DFT results

| Crystal | System | Theory | Remark | Result |
|---|---|---|---|---|
| TiO2 (anatase, 12 f.u.) with 2 of the Ti sites occupied by Er and 1 of the O sites vacant | lowest-energy configuration found, zero stress, space group P1, axes of the ideal anatase cell with a ≤ b | LDA | the same calculation in r2SCAN+rVV10 missed its lab check | soft-mode frequency (E ∥ a) 249 cm^-1; soft-mode frequency ω_s in the b direction 86 cm^-1; soft-mode frequency ω_s in the c direction 370 cm^-1; ratio of the soft-mode dielectric strength to the ionic permittivity along a 0.08; Δε_soft/ε_ion along b 0.21; soft-mode share of the c-axis lattice permittivity 0.12 |
| Si0.75Ge0.25(001)-2×1:H | reaction H* + H* → H2(g) (recombinative desorption) at neighbouring atoms of two dimers in one row (Si-H and Si-H), surface cell area 2.41 nm² | RPBE//r2SCAN+rVV10 | not checked against measurements; one random arrangement of the alloy | E_rxn to fully separated products 2.10 eV; surface reaction energy excluding product desorption 2.14 eV; E_des of the gaseous product -0.03 eV |
| thermal ALD of Al3Ti on Al-terminated Al3Ti(110) from Ti(N(CH3)2)2Cl2, then Al(N(CH3)2)3, then H2 | doses: 10 Pa for 2 s then 100 Pa for 10 s then 100 Pa for 10 s, with 5 s purges | a mean-field microkinetic model on RPBE//rev-vdW-DF2 (worse than guessing on published processes) | this model missed its lab check; growth from the precursor alone may be false; the model has no sink for the precursor's carbon, so any that stays limits growth; saturation is unsure, as dense layers rebuild the surface; no growth of Al3Ti; that may be false, as this functional puts deposition too far uphill | net areal density of Al atoms added per cycle at 300 °C 0.00 atoms/nm²; net areal density of Ti atoms added per cycle at 300 °C 0.00 atoms/nm² |
| 4H-carborundum | B at the C position neighboring an interstitial O atom, 4H polytype, charge +2, spin 1/2, on the quasi-cubic site of C, about Cs symmetry, nucleus: B with 1 O at 1.32 Å and 2 Si at 1.96 Å, part of the defect and with the most spin | DD-PBE0 on HSE06 geometries | - | isotropic ¹¹B hyperfine coupling constant -15.6 MHz; ¹¹B anisotropic hyperfine constant b (A∥ = a + 2b) 25.2 MHz; ¹¹B quadrupolar coupling constant C_Q 4.63 MHz; integrated spin magnetization in the atom's Voronoi volume 0.263 electrons |